Simulation summary

Fe5Ge [P-3m1], +1% biaxial strain in the (11-20) plane
functional: r2SCAN
magnetization M: 2.06 μB/atom

monoclinic SrO2 [C2/c, no. 15], +2.25% shear, axes [010] and [001]
functional: MS-B86bl
remark: doubtful: the differences between the cells may be largely numerical noise or rounding
conduction-band effective mass: 1.04 m0

monoclinic C8H7Cl4N2O2 [P2_1/m, no. 11], under an applied pressure of 1.5 GPa
functional: r2SCAN+D3(BJ)
remark: without LO-TO splitting
highest Γ-point phonon frequency: 3538 cm-1

triclinic C30H15IN9 [P1, no. 1]
functional: LDA
calculated energy band gap: 0.00 eV

hexagonal HgSnSeTe [P6_3mc, no. 186]
functional: rev-vdW-DF2
strong-absorption onset (α = 10 μm⁻¹): 1.325 eV
reflectance R at λ = 589 nm: 39.61 %
RI at 589 nm: 3.805
optical extinction coefficient at a wavelength of 589 nm: 1.454
RI at 193 nm: 1.200
optical extinction coefficient at a wavelength of 193 nm: 1.825

orthorhombic Ti3Ir2NiGa2Si [Amm2, no. 38]
functional: PBEsol
V/N: 14.1 Å3/atom

orthorhombic NbNiGe [Pnma, no. 62]
functional: TM
mean density of states in a window of roughly ±0.4 eV centred on E_F: 0.619 states/eV per atom

rhombohedral CdIn2S4 [R-3m, no. 166], in the CdBi2S4 lattice
functional: rev-vdW-DF2
conduction-band effective mass: 0.36 m0
observed: unstrained CdIn2S4 (Fd-3m): electron mass = 0.17 m_e (Faraday effect)